nitrided SiO2 on Si(001), Si atom (bonded to 1 N at 1.75 Å, 1 S at 2.16 Å and 2 Si at 2.34 to 2.36 Å; bonded to the added S; 1.2 Å into the Si from the interface) at a regular Si-Si bond with added S (charge 0; 0.9 Å into the Si from the interface) in a stack by r2SCAN ΔSCF on HSE06 geometries (remark: atoms' shifts narrowly missed their lab check; one small model of the interface; the frozen core made Si's shifts 12% too large in test molecules) → Si 2p core-level binding-energy shift ΔE_B from the average peak position inside the pristine silicon 1.20 eV
N-incorporated SiO2 on 4H-SiC(11-20), Si atom (bonded to 1 H at 1.83 Å and 4 C at 1.89 to 1.94 Å; bonded to the added H; 3.8 Å into the 4H-SiC from the interface) at interstitial H (charge -1; 3.7 Å into the 4H-SiC from the interface) in a stack by PBEsol ΔSCF on HSE06 geometries (remark: atoms' shifts narrowly missed their lab check; one small model of the interface; the frozen core made Si's shifts 12% too large in test molecules) → Si 2p core-level shift (CLS) referenced to the same atom in the defect-free cell -0.55 eV, initial-state contribution to the Si 2p core-level shift relative to the same atom without the defect -0.49 eV, contribution of final-state screening to the silicon 2p XPS shift compared with the same atom without the defect -0.06 eV
4H-SiC, Sc_Si-O_C complex, 4H polytype, charge -1, on the C site with 4 Si at 1.88 to 1.90 Å and the Si site with 4 C at 1.88 to 1.89 Å, atom: Si with 1 O at 1.67 Å and 3 C at 1.84 to 1.89 Å, 1.7 Å from the defect by r2SCAN ΔSCF (remark: such values missed their lab check; the frozen core may make Si's shifts 10 to 20% too large) → Si 2p core-level shift relative to the same site in the perfect crystal 0.48 eV, Si 2p BE shift referenced to the mean over Si sites in the pristine host 0.46 eV, initial-state contribution to the Si 2p core-level shift relative to the same site in the perfect crystal 0.33 eV, final-state relaxation contribution to the Si 2p BE shift from the perfect-lattice value at the same site 0.15 eV